Computed values

the fourth transition state in the aqueous cleavage of the Si-N bond of Si(NH2)2(OH)-N(SiH3)2 (a cluster model of silicon nitride) by water (helped by H3PO4), 3 further explicit waters, etchant at 1 mol/L, associative path; at this point: H transfer
functional: B3LYP-D4/C-PCM
Si(central)–N(leaving) bond length: 1.814 Å
absolute value of the imaginary frequency: 686 1/cm

third transition state for Si–N bond cleavage by aqueous H3PO4 in the silicon nitride cluster model Si(NH2)2F-NHSiH3, 2 further explicit waters, etchant at 1 mol/L, associative path; at this point: Si-O forms
functional: B3LYP-D4/C-PCM
Si(central)–N(leaving) bond length: 1.709 Å
absolute value of the imaginary frequency: 79 1/cm
silicon–oxygen separation along the forming bond: 2.830 Å
angle θ between the incipient bond and the bond to the leaving group (LG): 179 deg

fourth transition state in the aqueous cleavage of the Si-N bond of Si(NH2)3-NHSiH3 (a cluster model of silicon nitride) by acid hydrolysis with H3O⁺, 3 further explicit waters, etchant at 1 mol/L, associative path; at this point: 3 H transfers
functional: B3LYP-D4/C-PCM
Si(central)–N(leaving) bond length: 1.769 Å
absolute value of the imaginary frequency: 980 1/cm

third transition state for Si–N bond cleavage by aqueous H3PO4 in the silicon nitride cluster model Si(OH)2F-NHSiH3, 3 further explicit waters, etchant at 1 mol/L, associative path; at this point: Si-N breaks
functional: B3LYP-D4/C-PCM
Si(central)–N(leaving) bond length: 2.446 Å
absolute value of the imaginary frequency: 157 1/cm

the first intermediate in the aqueous cleavage of the Si-N bond of Si(NH2)F2-N(SiH3)2 (a cluster model of silicon nitride) by H3PO4, 3 further explicit waters, etchant at 1 mol/L, associative path; at this point: adduct
functional: B3LYP-D4/C-PCM
Si(central)–N(leaving) bond length: 1.742 Å
new Si–O bond length: 1.712 Å
bond angle between the newly attached and departing groups: 115 deg

the transition state of the gas-phase reaction Si(CH3)3(NHSi(CH3)3) + cyclo[NHSiH2NHSiH2] → Si(CH3)3(cyclo[NSiH2NHSiH2]) + Si(CH3)3(NH2), singlet path; second reactant: a molecular model of a silazane ring of two Si; surface modeled: silicon nitride
functional: ωB97X-D3(BJ)
interatomic distance R(Si-N) of the cleaving bond: 1.89 Å
Mayer bond order of the breaking Si–N bond: 0.77
interatomic distance R(H-N) of the cleaving bond: 1.60 Å
Mayer bond order of the breaking H–N bond: 0.20
interatomic distance R(Si-N) of the incipient bond: 2.37 Å
forming-bond Si-N Mayer BO: 0.39

transition state of the gas-phase reaction Si(CH3)3(N(CH3)2) + SiF(OSiH3)3 → SiF(CH3)3 + Si(OSiH3)3(N(CH3)2), singlet path; second reactant: a molecular model of a fluoride; surface modeled: silica
functional: ωB97X-D3(BJ)
interatomic distance R(Si-N) of the cleaving bond: 2.06 Å
Mayer bond order of the breaking Si–N bond: 0.58
interatomic distance R(Si-F) of the cleaving bond: 2.21 Å
Mayer bond order of the breaking Si–F bond: 0.24
interatomic distance R(Si-F) of the incipient bond: 1.82 Å
forming-bond Si-F Mayer BO: 0.61

fourth transition state in the aqueous cleavage of the Si-N bond of SiF3-N(SiH3)2 (a cluster model of silicon nitride) by water (helped by F⁻), 3 further explicit waters, etchant at 1 mol/L, associative path; at this point: Si-F breaks and H transfer
functional: B3LYP-D4/C-PCM
Si(central)–N(leaving) bond length: 1.791 Å
absolute value of the imaginary frequency: 230 1/cm